{"formula": "amorphous TiO2 with 4.1 OH per 100 Å² of surface", "case": "reaction O-[C6H11]* + Ru(EtCp)2 → O-Ru(EtCp)* + [C6H11]EtCp (Ru(EtCp)2 = bis(ethylcyclopentadienyl)ruthenium) at a full inhibitor layer of 3-hexyne (bound by hexyne + H* → C6H11*; 2.7 per nm²), less one molecule per cell,, in-plane cell area 1.46 nm², pressure of the gas 10 Pa", "xc": "transition-state theory on HSE06-D3(BJ)//r2SCAN+rVV10", "remark": "not checked against measurements; an unconfirmed saddle; one patch of a glass that a learned potential made; with estimated vibrations", "log₁₀ of the net reaction rate per surface site (s⁻¹) at 150 °C, side reactions ignored": -21.0, "log₁₀ of the net reaction rate per surface site (s⁻¹) at 250 °C, side reactions ignored": -17.1, "log₁₀ of the net reaction rate per surface site (s⁻¹) at 350 °C, side reactions ignored": -14.5}
{"formula": "a-Si3N4 (NH2 areal density = 4.3 nm⁻², NH areal density = 4.3 nm⁻²)", "case": "etch step (*N)3Si(NH2) + H2O(g) → (*N)3Si(OH) + NH3(g) (H2O replacing NH2), at the Si atom initially coordinated to four N atoms at 1.72, 1.75, 1.77 and 1.77 Å, breaking the 1.72 Å bond, 1.16 nm² supercell", "xc": "transition-state theory on RPBE//r2SCAN+rVV10", "remark": "r2SCAN+rVV10 missed its lab check on barriers; its edge-sharing tetrahedra may be unusually reactive; one patch of a glass that a learned potential made; one site of one small amorphous model; the surface is metastable, as it has a lower form", "log₁₀ of the barrier-crossing rate (s⁻¹ per free site) from the gas phase at 25 °C and 1 Torr": -22.9, "log₁₀ of the barrier-crossing rate (s⁻¹ per free site) from the gas phase at 250 °C and 1 Torr": -12.5, "log₁₀ of the barrier-crossing rate (s⁻¹ per free site) from the gas phase at 600 °C and 1 Torr": -6.9, "decadic logarithm of the barrier-crossing rate constant in s⁻¹ from the adsorbed state at 25 °C": -15.7, "decadic logarithm of the barrier-crossing rate constant in s⁻¹ from the adsorbed state at 250 °C": -3.9}